DFT results

* bare Co(0001), ordered monolayer of the phosphonic acid C6H7O3P (R-PO(OH)2 → RPO3* + H2, R = phenyl), 3.81 molecules per nm², 2 per cell: BEEF-vdW on rev-vdW-DF2 geometries (remark: not checked against measurements; uncertain by about 0.2 μB) change in the ferromagnetic slab's spin moment on coating 0.3 μB per molecule